DFT results

amorphous SiO2 with a methylated surface, used as a model of SiOCH, having 2.8 Si-CH3 and 1.4 OH per square nanometer, reaction [C4H11NSi]H* + RuO4 → [C4H11NSi]ORuO2(OH)* at a full inhibitor layer of bis(dimethylamino)dimethylsilane (bound by SiMe2(NMe2)2 + H* → SiC4H12N* + C2H7N; 0.7 per nm²), at a gas pressure of 10 Pa, in a 1.45 nm² simulation cell
functional: transition-state theory on r²SCAN+rVV10
remark: not checked against measurements; one patch of a glass that a learned potential made; the product can fall back, so it assumes a further step that takes 1 s; the slab may have a lower form; with estimated vibrations
log10 of the net rate per site in s⁻¹ at 150 °C, ignoring competing reactions: 3.3
log10 of the net rate per site in s⁻¹ at 250 °C, ignoring competing reactions: 0.4
log10 of the net rate per site in s⁻¹ at 350 °C, ignoring competing reactions: -1.7

amorphous Si3N4 with 4.3 NH2 and 4.3 NH per nm², reaction Ru(PhEt)(Et-chd) → Ru(PhEt)* + Et-chd (Ru(PhEt)(Et-chd) = (1-ethyl-1,4-cyclohexadiene)(ethylbenzene)ruthenium) at a full inhibitor layer of acetic acid (bound by AcOH + NH2* → C2H3O2* + NH3; 4.3 per nm²), less one molecule per cell,, 1.16 nm² cell, gas at 10 Pa
functional: transition-state theory on HSE06-D3(BJ)//r²SCAN+rVV10
remark: not checked against measurements; crowded by its periodic images; from a constrained structure, not a true saddle; its edge-sharing tetrahedra may be unusually reactive; one patch of a glass that a learned potential made; the separated products may be too high; the slab has a lower form; with estimated vibrations
log10 of the net rate per site in s⁻¹ at 150 °C, ignoring competing reactions: -16.4
log10 of the net rate per site in s⁻¹ at 250 °C, ignoring competing reactions: -12.3
log10 of the net rate per site in s⁻¹ at 350 °C, ignoring competing reactions: -9.5

amorphous Al2O3 with 7.2×10¹⁴ OH/cm², reaction [C4H10O3P]* + Mo(cht)(CO)3 → [C4H10O3P]Mo(cht)(CO)2* + CO (Mo(cht)(CO)3 = tricarbonyl(cycloheptatriene)molybdenum) at a full inhibitor layer of butylphosphonic acid (bound by BuPO3H2 + OH* → PC4H10O3* + H2O; 5.4 per nm²), less one molecule per cell,, at a gas pressure of 10 Pa, in a 1.11 nm² simulation cell
functional: transition-state theory on ωB97M-V//r²SCAN+rVV10
remark: not checked against measurements; an unconfirmed saddle; one patch of a glass that a learned potential made; the reference layer relaxed to a lower form; the separated products may be too high; the slab has a lower form; with estimated vibrations
log10 of the net rate per site in s⁻¹ at 150 °C, ignoring competing reactions: -17.2
log10 of the net rate per site in s⁻¹ at 250 °C, ignoring competing reactions: -14.3
log10 of the net rate per site in s⁻¹ at 350 °C, ignoring competing reactions: -12.4

bare W(110), reaction Ta(NtBu)(NMe2)3 → C10H26N4Ta* + H* (by C-H scission; Ta(NtBu)(NMe2)3 = (tert-butylimido)tris(dimethylamido)tantalum) at a full inhibitor layer of butanethiol (bound by BuSH → C4H9* + S* + ½ H2; 2.7 per nm²), 1.48 nm² cell, gas at 10 Pa
functional: transition-state theory on optB88-vdW//r²SCAN+rVV10
remark: not checked against measurements; assumes that the H is carried off; with estimated vibrations
log10 of the net rate per site in s⁻¹ at 150 °C, ignoring competing reactions: -4.4
log10 of the net rate per site in s⁻¹ at 250 °C, ignoring competing reactions: -4.9
log10 of the net rate per site in s⁻¹ at 350 °C, ignoring competing reactions: -5.2